Calculations on an YNbN2(1 0 0) slab (Pnma, no. 62) (8.4 Å thin film) with SevenNet-0 (machine-learned potential) yield an E_surf of 1.8 J m⁻².
Calculations on ZrCoPt2 (I4/mmm) with DFT (PBEsol) yield a mean atomic volume of 15 Å³ per atom.
Calculations on Hf4Fe4Ir2Rh2Al3In (Fmm2, no. 42) with r2SCAN meta-GGA yield a density of 12.10 g/cm3, a mean nearest-neighbour distance of 2.649 angstrom, an a-axis lattice constant of 8.736 angstrom, a unit-cell parameter b of 8.757 angstrom, a lattice parameter c of 12.37 angstrom and a mean Al–neighbor distance (8 nearest neighbors) of 2.659 angstrom.
With r2SCAN meta-GGA, we obtain for As substituting for O (site 3 of 3) in In2Si2O7 (C2/m) (1 in 28) a total spin magnetic moment of the cell of 1 μB and a largest local magnetic moment (spin contribution) of 0.343 μB.
With vdW-DF-cx, we obtain for an atomically thin sheet of TlCl2Br (Cm, no. 8) (thickness of 2 layers) a computed smallest valence-to-conduction band gap at the same k-point of 1.825 eV.
With r2SCAN+SOC, we obtain for Mo_V in L10 VIr (P4/mmm, no. 123) (1 of 16 replaced) a DOS within ~0.4 eV of EF of 0.990 states/eV per atom.
Calculations on TiHf2TaSe8 (C2/m) with TM yield a DOS within ~0.4 eV of EF of 0.358 states/eV per atom.
Calculations on La2Cu2O5 (Pbam, no. 55) with AM05 yield a DOS within ~0.4 eV of EF of 0.246 states/eV per atom.
Calculations on MgCdZnSe3 (Imm2, no. 44) with PET-OMat-S (machine-learned potential) yield a compression modulus of 48 GPa.
With DFT (PBEsol), we obtain for Mg_Sn in Ca2SnO4 (Pbam, no. 55) (1 of 4 replaced) a total spin magnetic moment of the cell of 2 μB and a largest local magnetic moment (spin contribution) of 0.296 μB.
Calculations on Zr15C10N2O3 (Cm, no. 8) (closely spaced impurity pair) with r2SCAN+SOC yield a DOS within ~0.4 eV of EF of 0.280 states/eV per atom.
Calculations on the (010) surface of WRu6Al5 (Cmmm) (6.3 Å film) with r2SCAN meta-GGA yield a workfunction of 4.7 eV.